Simulation summary

Si-terminated hexagonal MoSi2(10-11) with adsorbed MoOCl4; rev-vdW-DF2 (remark: this method missed its lab check); adsorption energy E_ads (negative = bound): -3.26 eV; formation energy referenced to solid Mo and gas-phase HCl, H2O and H2: -4.05 eV
acetylacetone (enol) adsorbed on β-Si3N4(0001) with 6.0 F and 6.0 NH per nm², adsorbed as the whole molecule, 0.67 per square nanometre; rev-vdW-DF2//r2SCAN+rVV10 (remark: not checked against measurements); adsorption energy (negative if bound): -0.49 eV
AlMe2Cl adsorbed on bare AlN(10-10), coverage 1.08 per nm², intact; ωB97M-V//r2SCAN+rVV10 (remark: not checked against measurements; counts from the monomer, though the vapour can be largely dimers; at best metastable, as a reacted form is lower in r2SCAN+rVV10); adsorption energy (negative if bound): -3.51 eV
MoF6 adsorbed on amorphous Al2O3 with 7.2 F per nm², adsorbed as the whole molecule, 0.90 per square nanometre; HSE06-D3//r2SCAN+rVV10 (remark: not checked against measurements; one small patch, and a learned potential made the glass; the surface is metastable, as it has a lower form; at best metastable, as a reacted form is lower in r2SCAN+rVV10); adsorption energy (negative if bound): -0.73 eV
Al(acac)I2 adsorbed on Al/Ni-terminated NiAl(110), acac: acetylacetonate; rev-vdW-DF2 (remark: this method missed its lab check); adsorption energy E_ads (negative = bound): -1.07 eV; ΔE_form, energy zero set by solid Al and CH4, H2O, HI and H2 gases: 0.34 eV
atomic F adsorbed on bare α-quartz SiO2(0001), closed by siloxane bridges, coverage of 0.70 nm⁻²; r2SCAN+rVV10 (remark: not checked against measurements; a bond of the surface opens); adsorption energy (negative if bound): -2.11 eV; E(adsorbate/surface) − E(surface) − ½E(F2): -1.25 eV
HCl adsorption complex on clean Ru(0001), adsorbed as the whole molecule, 0.99 per square nanometre; RPA@PBEsol//r2SCAN+rVV10 (remark: not checked against measurements; at best metastable, as a reacted form is lower in r2SCAN+rVV10); adsorption energy (negative if bound): -0.22 eV
MoF5 adsorbed on Si-terminated Mo3Si(110); optB88-vdW//rev-vdW-DF2 (remark: the same calculation in rev-vdW-DF2 missed its lab check; some starts fell apart, so it may be short-lived); adsorption energy E_ads (negative = bound): -2.91 eV; formation energy E_f with respect to solid molybdenum and gaseous HF and H2: -3.94 eV
CH3F on Si-terminated TaSi2(10-12); optB88-vdW//rev-vdW-DF2 (remark: the same calculation in rev-vdW-DF2 missed its lab check); adsorption energy E_ads (negative = bound): -0.26 eV; formation energy referenced to gas-phase CH4, HF and H2: 0.81 eV
SiH4 adsorbed on hydroxylated rutile SnO2(110), with 4.7 terminal OH and 4.7 bridging OH per nm², coverage 0.78 per nm², intact; RPA@PBEsol//r2SCAN+rVV10 (remark: not checked against measurements; depends on the slab's thickness); adsorption energy (negative if bound): -0.15 eV
SiH2Cl2(ads) on C54-TiSi2(111) (Si-term., 10.3 Cl/nm² preadsorbed), cell cross-section 1.36 nm^2; r2SCAN+rVV10//rev-vdW-DF2 (remark: the same calculation in rev-vdW-DF2 missed its lab check on clean surfaces; the surface itself rearranges; the layer rearranges into a lower form than its reference; an adsorbed state may be short-lived; the layer has a lower arrangement that the search missed; may include a further rebuilding of the surface); adsorption energy E_ads (negative = bound): -0.29 eV
SiCl4 adsorption complex on clean Co(0001), adsorbed as the whole molecule, 1.19 per square nanometre; rev-vdW-DF2 (remark: the same calculation in r2SCAN+rVV10 missed its lab check; at best metastable, as a reacted form is lower in r2SCAN+rVV10); adsorption energy (negative if bound): -0.42 eV